First-principles data

Compound & Space group & Functional & Bulk modulus [GPa] \\
\hline
hexagonal GeSSc2 & #194 & HISS & 87 \\